Q: What does DFT-r2SCAN give for tetragonal FeHgPd6 in P4/mmm?
A: The a is 3.954 Å, the lattice constant c is 7.851 Å, the crystal density is 12.11 g/cm³, the average nearest-neighbor distance is 2.723 Å and the average distance d_avg from Hg to the 12 nearest atoms is 2.850 Å.

Task: estimate the r²SCAN+rVV10 result for Na_Bi (site 2 of 2) in monoclinic Bi2O4Sr in C2/m (1 out of 8).
Answer: a 19.13 Å, cell length b 4.336 Å, lattice constant c 5.951 Å, average bond length at the dopant site (4 nearest neighbors) 2.310 Å and relative variation of the volume per atom -0.843 %

Task: estimate the DFT-HSE06 result for tetragonal BrCl3Cs2Sn in I4mm.
Answer: a 5.586 Å, lattice constant c 17.91 Å, crystal density 3.392 g/cm³, average nearest-neighbor distance 3.032 Å and shortest interatomic distance 2.743 Å

Task: estimate the rev-vdW-DF2 result for As5P in Aem2.
Answer: a 13.16 Å, cell length b 3.696 Å, lattice constant c 10.95 Å, crystal density 5.059 g/cm³, average nearest-neighbor distance 2.454 Å and mean interlayer d-spacing 5.474 Å

Task: estimate the DFT-HSE06 result for P substituting for Mg in MgAl2O4 in Cmcm (25% P).
Answer: a 2.782 Å, cell length b 9.246 Å, lattice constant c 9.651 Å, average bond length at the dopant site (6 nearest neighbors) 2.328 Å and relative variation of the volume per atom 4.468 %

Q: What does DFT-r2SCAN give for Fe_Ni (site 3 of 3) in rhombohedral Ba6Ni5O15 in R32 (1 out of 5)?
A: The a is 9.944 Å, the lattice constant c is 12.72 Å, the average bond length at the dopant site (6 nearest neighbors) is 1.867 Å and the relative variation of the volume per atom is 0.237 %.

Q: What does DFT-PBEsol give for a (100) film of PtSnSe (about 9 Å thick)?
A: The a is 6.252 Å, the cell length b is 6.283 Å, the average nearest-neighbor distance is 2.515 Å and the height difference Δz between the highest and lowest atoms is 7.815 Å.

Task: estimate the DFT-r2SCAN result for Li substituting for Nb in Nb3Rh in Pm-3n (1 in 24).
Answer: a 5.133 Å, average bond length at the dopant site (14 nearest neighbors) 2.968 Å and relative variation of the volume per atom -0.887 %

Q: What does DFT-r2SCAN give for SrPt2CuSi2 in P-3m1?
A: The a is 4.159 Å, the lattice constant c is 7.271 Å, the crystal density is 9.110 g/cm³, the average nearest-neighbor distance is 2.614 Å and the shortest interatomic distance is 2.401 Å.

Task: estimate the r²SCAN+D3(BJ) result for As_S (site 2 of 3) in triclinic ordered PtS0.75SeTe0.25 in P1 (1 out of 6).
Answer: a 3.721 Å, cell length b 6.426 Å, lattice constant c 10.87 Å, average bond length at the dopant site (3 nearest neighbors) 2.511 Å and relative variation of the volume per atom -2.009 %

Q: What does DFT-r2SCAN give for hexagonal Co3Si2 in P-6m2?
A: The a is 3.780 Å and the lattice constant c is 4.730 Å.

Q: What does DFT-PBEsol give for tetragonal FeNb2Rh9 in P4/mmm?
A: The a is 3.819 Å and the lattice constant c is 11.42 Å.